Simulation summary

aqueous-phase complex formation equilibrium [Bi(H2O)8]³⁺ + C6H4N3⁻ ⇄ [Bi(C6H5N3)(OH)(H2O)6]²⁺ + H2O, ligand, in any protonation state: benzotriazole | r2SCAN-D4/SMD//B3LYP-D4 with no outer waters (remark: the same calculation in ωB97M-V/SMD missed its lab check; the method's mean absolute error on like measurements is 8.8 log units) | lg K for complex formation at 25 °C 9.1
the aqueous equilibrium [Ni(H2O)6]²⁺ + N2H4 ⇌ [Ni(N2H4)(H2O)5]²⁺ + H2O, ligand, in any protonation state: hydrazine | ωB97M-V/C-PCM//B3LYP-D4 with no outer waters (remark: the same calculation in ωB97M-V/SMD missed its lab check) | lg K for complex formation at 25 °C 6.5
aqueous-phase ligand substitution [Pt(H2O)4]²⁺ + C2O4²⁻ → [Pt(C2O4)(H2O)2] + 2 H2O, ligand, in any protonation state: oxalate | PBE0-D3(BJ)/SMD//B3LYP-D4 with no outer waters (remark: the same calculation in ωB97M-V/SMD missed its lab check; the method's mean absolute error on like measurements is 8.8 log units) | lg K for complex formation at 25 °C 25.1
aqueous 1:1 reaction of [Al(H2O)6]³⁺ with the SO4²⁻ anion yielding [Al(SO4)(H2O)5]⁺ plus H2O, ligand, in any protonation state: sulfate | r2SCAN-D4/SMD//B3LYP-D4 with no outer waters (remark: the same calculation in ωB97M-V/SMD missed its lab check; the method's mean absolute error on like measurements is 8.8 log units) | lg K for complex formation at 25 °C 18.6
complexation reaction [Cr(H2O)6]³⁺ + C2O4²⁻ = [Cr(C2O4)(H2O)4]⁺ + 2 H2O in water, ligand, in any protonation state: oxalate | LC-ωPBE-D3(BJ)/SMD//B3LYP-D4 with no outer waters (remark: the same calculation in ωB97M-V/SMD missed its lab check; the method's mean absolute error on like measurements is 8.8 log units) | lg K for complex formation at 25 °C 26.5
aqueous equilibrium [TeF5]⁻ + F⁻ ⇌ [TeF6]²⁻ | PBE0-D3(BJ)/SMD//B3LYP-D4 with no outer waters (remark: the same calculation in ωB97M-V/SMD missed its lab check; the method's mean absolute error on like measurements is 8.8 log units) | lg K for complex formation at 25 °C -2.4
complexation reaction [Cu(H2O)4]⁺ + CO3²⁻ → [Cu(CO3)(H2O)2]⁻ + 2 H2O in water, ligand, in any protonation state: carbonate | r2SCAN-D4/SMD//B3LYP-D4 with no outer waters (remark: the same calculation in ωB97M-V/SMD missed its lab check; the method's mean absolute error on like measurements is 8.8 log units) | lg K for complex formation at 25 °C 15.4
the aqueous equilibrium [ZrF3(H2O)5]⁺ + F⁻ ⇌ [ZrF4(H2O)4] + H2O | ωB97M-V/SMD//B3LYP-D4 with no outer waters (remark: this method missed its lab check; the method's mean absolute error on like measurements is 8.1 log units) | lg K for complex formation at 25 °C 21.8 | standard Gibbs free energy of reaction at 25 °C -124.6 kJ mol⁻¹
reaction of [Fe(H2O)6]³⁺ with C5H5N in water to yield [Fe(C5H5N)(H2O)5]³⁺ and H2O, ligand, in any protonation state: pyridine | ωB97M-V/C-PCM//B3LYP-D4 with no outer waters (remark: the same calculation in ωB97M-V/SMD missed its lab check) | lg K for complex formation at 25 °C 5.0
the aqueous equilibrium [Ni(H2O)6]²⁺ + C5H7O2⁻ ⇌ [Ni(C5H7O2)(H2O)4]⁺ + 2 H2O, ligand, in any protonation state: acetylacetonate | PBE0-D3(BJ)/SMD//B3LYP-D4 with 12 explicit outer waters (remark: the same calculation in ωB97M-V/SMD missed its lab check; the method's mean absolute error on like measurements is 2.2 log units) | lg K for complex formation at 25 °C 10.9
aqueous-phase complex formation equilibrium [Ga(H2O)6]³⁺ + C3H3N2⁻ ⇄ [Ga(C3H4N2)(OH)(H2O)4]²⁺ + H2O, ligand, in any protonation state: pyrazole | r2SCAN-D4/SMD//B3LYP-D4 with no outer waters (remark: the same calculation in ωB97M-V/SMD missed its lab check; the method's mean absolute error on like measurements is 8.8 log units) | lg K for complex formation at 25 °C 26.5
reaction of aqueous [Ge(H2O)4]2+ with Cl- to form [GeCl(H2O)2]+ and 2 H2O | ωB97M-V/SMD//B3LYP-D4 with 12 explicit outer waters (remark: this method missed its lab check; the method's mean absolute error on like measurements is 1.8 log units) | lg K for complex formation at 25 °C 3.5 | standard Gibbs free energy of reaction at 25 °C -19.8 kJ mol⁻¹
aqueous-phase ligand substitution [Ni(H2O)6]²⁺ + C7H4O3²⁻ → [Ni(C7H4O3)(H2O)4] + 2 H2O, ligand, in any protonation state: salicylate | ωB97M-V/C-PCM//B3LYP-D4 with no outer waters (remark: the same calculation in ωB97M-V/SMD missed its lab check) | lg K for complex formation at 25 °C 27.6
the aqueous equilibrium [Ni(H2O)6]²⁺ + C2H4NO2⁻ ⇌ [Ni(C2H4NO2)(H2O)4]⁺ + 2 H2O, ligand, in any protonation state: glycinate | LC-ωPBE-D3(BJ)/SMD//B3LYP-D4 with no outer waters (remark: the same calculation in ωB97M-V/SMD missed its lab check; the method's mean absolute error on like measurements is 8.8 log units) | lg K for complex formation at 25 °C 17.1
reaction [Ni(H2O)6]²⁺ + C3H4N2 ⇌ [Ni(C3H4N2)(H2O)5]²⁺ + H2O in aqueous solution, ligand, in any protonation state: pyrazole | r2SCAN-D4/SMD//B3LYP-D4 with no outer waters (remark: the same calculation in ωB97M-V/SMD missed its lab check; the method's mean absolute error on like measurements is 8.8 log units) | lg K for complex formation at 25 °C 3.6
the aqueous equilibrium [Pb(H2O)6]²⁺ + CH2N5⁻ ⇌ [Pb(CH2N5)(H2O)4]⁺ + 2 H2O, ligand, in any protonation state: 5-aminotetrazolate | DLPNO-CCSD(T)/CBS//B3LYP-D4 plus ωB97M-V/SMD solvation with no outer waters (remark: the same calculation in ωB97M-V/SMD missed its lab check; the method's mean absolute error on like measurements is 9.5 log units) | lg K for complex formation at 25 °C 5.4